Calculated properties

Calculations on B11 TiAu in P4/nmm with PBE yield a density of states within about 0.4 eV of the Fermi level of 0.623 states/eV per atom.
Calculations on ordered Sn0.5Ge0.5(10-10) in P6_3mc, No. 186 (11.2 Å film, hydrogen-capped) with PBEsol yield an electron affinity of 3.93 eV.
Calculations on BiAs3SeTe5 in Cm with HSE06@PBE yield a calculated band gap of 0.23 eV.
With r2SCAN, we obtain for Ta3Ge5Si in C2 a density of states within about 0.2 eV of the Fermi level of 0.341 states/eV per atom.